Simulation summary

With r2SCAN meta-GGA, we obtain for ZrVInC (space group P-3m1) a basal-plane resistivity due to electron-phonon scattering at 300 K of 32.29 micro-ohm cm, an e-ph resistivity at 300 K (I ∥ c) of 385.2 micro-ohm cm, an EPC constant λ of 0.814 and an electron mean free path λ (300 K) of 5.928 nm.
With r2SCAN meta-GGA, we obtain for MAX-phase V2GaC a basal-plane resistivity due to electron-phonon scattering at 300 K of 17.70 micro-ohm cm, an e-ph resistivity at 300 K (I ∥ c) of 42.66 micro-ohm cm, an EPC constant λ of 0.324 and an electron mean free path λ (300 K) of 5.718 nm.
With r2SCAN meta-GGA, we obtain for ZrNiAl-type YPdAl a basal-plane resistivity due to electron-phonon scattering at 300 K of 54.74 micro-ohm cm, an e-ph resistivity at 300 K (I ∥ c) of 20.91 micro-ohm cm, an EPC constant λ of 0.524 and an electron mean free path λ (300 K) of 4.051 nm.
With DFT (PBEsol), we obtain for Ti2AlC (space group R3m) a basal-plane resistivity due to electron-phonon scattering at 300 K of 9.604 micro-ohm cm, an e-ph resistivity at 300 K (I ∥ c) of 71.03 micro-ohm cm, an EPC constant λ of 0.160 and an electron mean free path λ (300 K) of 14.15 nm. Measurements on Ti2AlC (P63/mmc) find a resistivity of 22.6 μΩ cm (298 K, electrical conductivity).
With r2SCAN meta-GGA, we obtain for YCu4Ga2 (space group I4/mmm, #139) (cell parameters taken from YCu4Al2) a basal-plane resistivity due to electron-phonon scattering at 300 K of 18.81 micro-ohm cm, an e-ph resistivity at 300 K (I ∥ c) of 18.56 micro-ohm cm, an EPC constant λ of 0.372 and an electron mean free path λ (300 K) of 8.155 nm.
Calculations on NbTaC2 (space group R-3m, #166) with DFT (PBEsol) yield a basal-plane resistivity due to electron-phonon scattering at 300 K of 17.43 micro-ohm cm, an e-ph resistivity at 300 K (I ∥ c) of 19.30 micro-ohm cm, an EPC constant λ of 0.755 and an electron mean free path λ (300 K) of 4.450 nm.
With r2SCAN meta-GGA, we obtain for MgLaNi2Si2 (space group P-3m1, #164) (remark: doubtful) a basal-plane resistivity due to electron-phonon scattering at 300 K of 32.71 micro-ohm cm, an e-ph resistivity at 300 K (I ∥ c) of 74.91 micro-ohm cm, an EPC constant λ of 0.861 and an electron mean free path λ (300 K) of 3.731 nm.
Calculations on Sc2TiN3 (space group P-3m1, #164) with DFT (PBEsol) yield a basal-plane resistivity due to electron-phonon scattering at 300 K of 16.80 micro-ohm cm, an e-ph resistivity at 300 K (I ∥ c) of 32.20 micro-ohm cm, an EPC constant λ of 0.356 and an electron mean free path λ (300 K) of 7.978 nm.
With r2SCAN meta-GGA, we obtain for LaCuZn2 (space group R3m, #160) a basal-plane resistivity due to electron-phonon scattering at 300 K of 31.50 micro-ohm cm, an e-ph resistivity at 300 K (I ∥ c) of 98.12 micro-ohm cm, an EPC constant λ of 0.823 and an electron mean free path λ (300 K) of 4.208 nm.
Calculations on PdAu3 (space group I4/mmm) with r2SCAN meta-GGA yield a basal-plane resistivity due to electron-phonon scattering at 300 K of 2.614 micro-ohm cm, an e-ph resistivity at 300 K (I ∥ c) of 2.360 micro-ohm cm, an EPC constant λ of 0.128 and an electron mean free path λ (300 K) of 44.11 nm.
Calculations on LaRuIrGa2 (space group I-4m2, #119) with r2SCAN meta-GGA yield a basal-plane resistivity due to electron-phonon scattering at 300 K of 48.62 micro-ohm cm, an e-ph resistivity at 300 K (I ∥ c) of 56.77 micro-ohm cm, an EPC constant λ of 0.341 and an electron mean free path λ (300 K) of 9.262 nm.
With DFT (PBEsol), we obtain for BaCuGe (space group P-6m2, #187) a basal-plane resistivity due to electron-phonon scattering at 300 K of 30.25 micro-ohm cm, an e-ph resistivity at 300 K (I ∥ c) of 274.5 micro-ohm cm, an EPC constant λ of 0.636 and an electron mean free path λ (300 K) of 4.510 nm.
Calculations on Ti3AlN (space group P4/mbm) (on the lattice of Ti3GaN) with DFT (PBEsol) (remark: doubtful) yield a basal-plane resistivity due to electron-phonon scattering at 300 K of 110.6 micro-ohm cm, an e-ph resistivity at 300 K (I ∥ c) of 59.46 micro-ohm cm, an EPC constant λ of 0.306 and an electron mean free path λ (300 K) of 2.866 nm.
Calculations on NbNi6Ga (space group P-6m2, #187) with r2SCAN meta-GGA (remark: doubtful) yield a basal-plane resistivity due to electron-phonon scattering at 300 K of 71.68 micro-ohm cm, an e-ph resistivity at 300 K (I ∥ c) of 31.71 micro-ohm cm, an EPC constant λ of 0.272 and an electron mean free path λ (300 K) of 7.257 nm.
With DFT (PBEsol), we obtain for Cu ([001] axis strained by +2%, remaining dimensions unchanged) a basal-plane resistivity due to electron-phonon scattering at 300 K of 1.751 micro-ohm cm, an e-ph resistivity at 300 K (I ∥ c) of 1.741 micro-ohm cm, an EPC constant λ of 0.125 and an electron mean free path λ (300 K) of 39.13 nm. Experimentally, unstrained Cu (Fm-3m) has an electron–phonon coupling constant of 0.08 (femtosecond pump-probe reflectivity). Experimentally, unstrained Cu (fcc, Fm-3m) has a resistivity of 1.7 μΩ cm (298 K) and a resistivity of 1.7 μΩ cm (bulk).
Calculations on NbAgGa2 (space group P4/mmm, #123) with r2SCAN meta-GGA yield a basal-plane resistivity due to electron-phonon scattering at 300 K of 10.79 micro-ohm cm, an e-ph resistivity at 300 K (I ∥ c) of 9.627 micro-ohm cm, an EPC constant λ of 0.214 and an electron mean free path λ (300 K) of 18.44 nm.